First-principles data

Task: estimate the DFT (r2SCAN) result for the TiPdCuIn (110) surface [F-43m, #216] (8.9-Å-thick slab).
Answer: work function 4.36 eV

Q: What does DFT (r2SCAN) give for the BaRh2GeP (100) surface [I4mm, #107] (8.0-Å-thick slab)?
A: The work function is 3.88 eV.

Q: What does HISS give for the Pd5Zn6 (010) surface [C2/m, #12] (12.8-Å-thick slab)?
A: The work function is 4.47 eV.

Q: What does WC give for the (100) surface of WRuNi2 [I4/mmm] (5.4 Å film)?
A: The work function is 4.38 eV.